DFT results

At the r2SCAN+rVV10 level, triclinic stannous sulfate (P-1, triclinic) shows a hole effective mass at 6° from the b axis of 0.62 m0, a mh at 18° to [001] of 1.1 m0 and a hole mass 18° off the bc-plane normal of 2.8 m0.
At the r²SCAN level, Bi2SiO5 (C2/c) shows a valence-band hole effective mass at an angle of 2° to the reciprocal axis c* of 4.0 m0, a hole mass along the b-axis of 5.3 m0 and an effective mass of holes at 2° to the a-axis of 9.8 m0.